When an O atom (bonded to C, and to Si of the surface; one of 2 alike) of intact adsorbed Mo(CO)6 on clean β-Si<sub>3</sub>N<sub>4</sub>(0001) surface (adsorbed at an areal density of 0.67/nm²) is calculated with r2SCAN+rVV10 (remark: the surface is metastable, as it has a lower form; at best metastable, as a reacted form is lower), the bonded O–C distance is 1.32 angstrom, the d(O–Si_surf) is 1.71 angstrom and the height z (z = 0 at the top heavy atom of the adsorbate-free surface) is 0.9 angstrom. We ran r2SCAN+rVV10 on an O atom (in C4H11O3Si; bonded to C and Si; accepting an H bond from O) of the adsorbed product of the step O-Si(OEt)3* + H2O → O-Si(OH)(OEt)2* + EtOH (earlier: Si(OEt)4 binds at O-H and loses OEt as EtOH) on amorphous InGaZnO4 with 6.9 OH per nm² (coverage 0.86 per nm²) (remark: one small patch, and a learned potential made the glass; the surface is metastable, as it has a lower form; the product may have lower forms) and found that its bonded O–C distance is 1.43 angstrom, its bonded O–Si distance is 1.64 angstrom, its d(H···A) of the H-bond accepted from O is 1.98 angstrom and its height z (z = 0 at the top heavy atom of the adsorbate-free surface) is 1.0 angstrom. When an O atom (in CHO2; bonded to C, and to In of the surface; one of 2 alike) of reacted HCOOH (split into CHO2 (on In) and H (on O)) on bixbyite In<sub>2</sub>O<sub>3</sub>(111) fluorinated to 3.4 bridge-bonded F atoms nm⁻² (adsorbed at an areal density of 0.56/nm²) is calculated with r2SCAN+rVV10 (remark: other products may be lower), the bonded O–C distance is 1.25 angstrom, the d(O–In_surf) is 2.21 angstrom and the height z (z = 0 at the top heavy atom of the adsorbate-free surface) is 0.4 angstrom. When an O atom (bonded to C and Hf, and to Ti of the surface; one of 3 alike) of intact adsorbed Hf(OMe)4 on hydroxylated anatase TiO2(001), with 4.7 terminal OH per nm² (coverage 0.78 per nm²) is calculated with r2SCAN+rVV10 (remark: the real surface's full reconstruction is left out), the bonded O–C distance is 1.41 angstrom, the bonded O–Hf distance is 2.12 angstrom, the d(O–Ti_surf) is 2.07 angstrom and the height z (z = 0 at the top heavy atom of the adsorbate-free surface) is 0.3 angstrom. We ran r2SCAN+rVV10 on an O atom (bonded to C; accepting an H bond from O; one of 5 alike) of intact adsorbed dicobalt hexacarbonyl tert-butylacetylene on hydroxylated monoclinic ZrO<sub>2</sub>(-111) surface (4.5 bridging OH/nm²) (adsorbed at an areal density of 0.75/nm²) (remark: at best metastable, as a reacted form is lower) and found that its bonded O–C distance is 1.15 angstrom, its d(H···A) of the H-bond accepted from O is 2.17 angstrom and its height z (z = 0 at the top heavy atom of the adsorbate-free surface) is 1.6 angstrom. We ran r2SCAN+rVV10 on an O atom (in C5CrO5; bonded to C; 2.7 Å above the adsorbate-free surface's top heavy atom; one of 4 alike) of the adsorbed product of the step Cr(CO)6 → Cr(CO)5* + CO on (0001)-oriented α-Al<sub>2</sub>O<sub>3</sub> with its surface hydroxylated to 15.3 bridging OH per nm² (adsorbed at an areal density of 0.73/nm²) (remark: the product may have lower forms) and found that its bonded O–C distance is 1.15 angstrom. When an O atom (in C4H10AlO; bonded to C and Al, and to Al of the surface) of reacted AlMe2(OiPr) (split into C4H10AlO (on Al and N) and CH3 (on Al)) on AlN(10-10) (clean surface) (adsorbed at an areal density of 0.59/nm²) is calculated with r2SCAN+rVV10 (remark: other products may be lower), the bonded O–C distance is 1.47 angstrom, the bonded O–Al distance is 1.88 angstrom, the d(O–Al_surf) is 1.89 angstrom and the height z (z = 0 at the top heavy atom of the adsorbate-free surface) is 1.6 angstrom.